Computed values

Task: estimate the HSE06 hybrid DFT result for vacant N site near the junction of Si4O5N2 with the (001) surface of Si (0.6 Å into the Si from interface 1, at a site bonded to 3 Si) (remark: one site in one model; shallow levels aren't counted; the carrier is trapped on other atoms nearby).
Answer: stable charge state at the Si VBM 1 e and stable charge state at the Si CBM -1 e

Task: estimate the HISS result for a three-coordinated Si dangling-bond site (all three neighbours O) near the interface of SiO2 on a Si(110) substrate, interface model 2 (3.5 Å into the amorphous SiO2 from interface 1) (remark: one site in one model; shallow levels aren't counted).
Answer: stable charge state at the Si VBM 1 e and stable charge state at the Si CBM 0.00 e

Task: estimate the r2SCAN meta-GGA result for an O vacancy with added H near the interface of Al2O3 on Si(001) (0.2 Å into the amorphous Al2O3 from interface 1, the upper (001) face of Si against Al2O3) (remark: one site in one model; shallow levels aren't counted; its depth differs with its charge).
Answer: stable charge state at the Si VBM 1 e and stable charge state at the Si CBM -1 e

Q: What does TASK give for a Si dangling bond (backed by two Si and one O) near the interface of HfO2/SiO2 on Si(001) (model 2) (0.6 Å into the Si from interface 4, the lower (001) face of Si against SiO2) (remark: one site in one model; shallow levels aren't counted)?
A: The stable charge state at the Si VBM is 0.00 e and the stable charge state at the Si CBM is -1 e.

Q: What does TASK give for an N vacancy near the interface of Si3N4 on Si(111) (2.2 Å into the amorphous Si3N4 from interface 2, at a site bonded to 3 Si) (remark: one site in one model; shallow levels aren't counted)?
A: The stable charge state at the Si VBM is 1 e and the stable charge state at the Si CBM is -1 e.

Q: What does TASK give for an undercoordinated Si atom with three Si neighbours near the interface of a ZrO2/SiO2 stack on Si(001) (0.7 Å into the Si from interface 4, the lower (001) face of Si against SiO2) (remark: one site in one model; shallow levels aren't counted)?
A: The stable charge state at the Si VBM is 0.00 e and the stable charge state at the Si CBM is -1 e.

Q: What does HISS give for an O vacancy near the interface of Hf0.5Zr0.5O2/SiO2 on the (001) surface of Si (2.3 Å into the amorphous SiO2 from interface 3, the second interface of SiO2 with Hf0.5Zr0.5O2, at a site bonded to 2 Si) (remark: one site in one model; shallow levels aren't counted; includes a wider rearrangement of the stack)?
A: The stable charge state at the Si VBM is 2 e and the stable charge state at the Si CBM is 0.00 e.

Task: estimate the HISS result for vacant O site near the junction of HfO2 with the (001) surface of Si (3.2 Å into the amorphous HfO2 from interface 2, the lower (001) face of Si against HfO2, at a site bonded to 3 Hf) (remark: one site in one model; shallow levels aren't counted; a lower structure may be missing).
Answer: stable charge state at the Si VBM 2 e and stable charge state at the Si CBM 0.00 e

Q: What does HSE06 hybrid DFT give for an undercoordinated Si atom with three Si neighbours near the interface of an Al2O3/SiO2 stack on Si(001) (0.5 Å into the Si from interface 1, the upper (001) face of Si against SiO2) (remark: one site in one model; shallow levels aren't counted)?
A: The stable charge state at the Si VBM is 0.00 e and the stable charge state at the Si CBM is -1 e.